Computed values

gas-phase reaction Al(CH3CH(CH2)CH3)3 → Al(CH3CH(CH2)CH3) + CH3CH(CH3)CH2CH2CH(CH3)CH3 by RPBE//PBE0-D3(BJ) (remark: not checked against measurements) => reaction enthalpy at 298 K 106.7 kJ/mol
monoclinic ZrO2 (P21/c), (H_i–C_O) defect complex, lowest-energy configuration for each charge state by HSE06 hybrid DFT (remark: not checked against measurements) => lowest principal value of the elastic dipole (positive if it expands the crystal) (charge -1, Fermi level at the valence band top) 4.4 eV, middle principal value of the elastic dipole (positive if it expands the crystal) (charge -1, Fermi level at the valence band top) 9.2 eV, highest principal value of the elastic dipole (positive if it expands the crystal) (charge -1, Fermi level at the valence band top) 11.4 eV
H2O on the α-Al2O3(1-102) facet, hydroxylated with 4.1 terminal and 4.1 bridging OH per nm², coverage 0.82 × 10¹⁴ cm⁻², molecular state by rev-vdW-DF2//r2SCAN+rVV10 (remark: not checked against measurements) => adsorption energy (negative if bound) -1.83 eV
one Nb adatom on Stone-Wales-defective free-standing graphene, at its final position after adsorption by r2SCAN+rVV10 (remark: this method missed its lab check) => distance from the sheet's mid-plane 1.39 Å